Computed values

r2SCAN run on Ti₈IrPd₃ [P4/mmm, No. 123] finished: real part of the dielectric function at 633 nm = -1.4, imaginary part of the dielectric constant at a wavelength of 633 nm = 28
r2SCAN run on CaPt₄Zn₄ [P4₂/nmc, No. 137] finished: real part of the dielectric function at 633 nm = -2.0, imaginary part of the dielectric constant at a wavelength of 633 nm = 16
r2SCAN run on ordered LaPd₂Ga₀.₅Al₁.₅ [P4̄m2, No. 115] finished: real part of the dielectric function at 633 nm = -9.1, imaginary part of the dielectric constant at a wavelength of 633 nm = 12
r2SCAN run on ZrMoC₂ [R3̄m, No. 166] finished: real part of the dielectric function at 633 nm = 0.55, imaginary part of the dielectric constant at a wavelength of 633 nm = 17
r2SCAN run on Nb₄C₂PS [P6̄m2, No. 187] finished: real part of the dielectric function at 633 nm = -3.7, imaginary part of the dielectric constant at a wavelength of 633 nm = 14
r2SCAN run on Sr₂BiSnO₆ [P2₁/c, No. 14] finished: real part of the dielectric function at 633 nm = 5.2, imaginary part of the dielectric constant at a wavelength of 633 nm = 0.28
r2SCAN run on NbCoAl₂ [P4/mmm, No. 123] finished: real part of the dielectric function at 633 nm = 2.9, imaginary part of the dielectric constant at a wavelength of 633 nm = 17
r2SCAN run on Pd₂Cu₃Au [Cmmm, No. 65] finished: real part of the dielectric function at 633 nm = -10, imaginary part of the dielectric constant at a wavelength of 633 nm = 18
r2SCAN run on padmaite (BiPdSe) finished: real part of the dielectric function at 633 nm = 2.8, imaginary part of the dielectric constant at a wavelength of 633 nm = 20
r2SCAN run on BaRhZn3 [Imma] finished: real part of the dielectric function at 633 nm = 3.7, imaginary part of the dielectric constant at a wavelength of 633 nm = 13
r2SCAN run on CaIrGe2 [Cmcm] finished: real part of the dielectric function at 633 nm = -4.0, imaginary part of the dielectric constant at a wavelength of 633 nm = 12
r2SCAN run on Sr2NiPdP2 [P-6m2] finished: real part of the dielectric function at 633 nm = -1.5, imaginary part of the dielectric constant at a wavelength of 633 nm = 6.2